Computed values

GaN (gallium nitride), native Ga interstitial, charge +2, spin 1/2, about C3v symmetry, nucleus: Ga with 3 N at 1.94 to 1.95 Å and 6 Ga at 2.43 to 2.51 Å, part of the defect and with the most spin
functional: DD-PBE0 on HSE06 geometries
remark: the isotropic part lacks core polarization
gallium-69 contact hyperfine constant: 3888 MHz
dipolar hyperfine coupling T(⁶⁹Ga) (A∥ = A_iso + 2T): 74.3 MHz